First-principles data

r2SCAN predicts that Li4MgAs2 (R3m) has a volume of 16.5 Å³ per atom.
r2SCAN predicts that HfOS (R-3m) has a volume of 17.1 Å³ per atom.
r2SCAN predicts that Sr3Os2O9 (R-3m) has a largest atomic moment of 0.64 μB, a magnetisation of 0.00 T, a size of the spin polarisation at Fermi level of 0.0 % and a lead of parallel spins over the best other order of -77 meV per magnetic atom.
HSE06 predicts that La2NiRhO6 (P21/c) has a calculated band gap of 1.67 eV.
an optimally tuned hybrid (PBE-based, with a spin-orbit correction) gives AuPS4 (C2/m) a calculated excess of the least direct gap over the band gap, by the optimally tuned hybrid of 0.29 eV.
the learned potential PET-MAD, at its own relaxed structure and not DFT's gives AgLu2AuTe4 (P21) a volume in a learned potential, at its own relaxed structure of 29.58 Å³ per atom, a formation energy in a learned potential, at its own relaxed structures of -0.967 eV per atom and an energy above rivals in a learned potential, at its own relaxed structures of 47 meV per atom.
PBE predicts that Ti4Ta5Ru9 (P-3m1) has a bulk modulus of 238 GPa.
HSE06 gives LiScO2 (I41/amd) a formation energy of -3.13 eV per atom.
r2SCAN predicts that Al3RhO6 (R3) has an electronic permittivity by r2SCAN of 4.17.
r²SCAN+rVV10 gives Mn2Cd4Sb2Te3 (P3m1) a calculated band gap of 0.00 eV.
r²SCAN with spin-orbit coupling gives cubic perovskite RbPbCl3 (Pm-3m) a spin splitting at the valence edge in r2SCAN of 0.000 meV, a Rashba coefficient of the valence edge in r2SCAN of 0.00 eV Å, a split-off energy of the conduction edge in r2SCAN of 1.734 eV, a spin splitting at the conduction edge in r2SCAN of 0.000 meV and a Rashba coefficient of the conduction edge in r2SCAN of 0.00 eV Å.
r²SCAN+D4 predicts that Zn(IO3)(OH) (Cc) has a net magnetic moment of 0.00 μB per atom.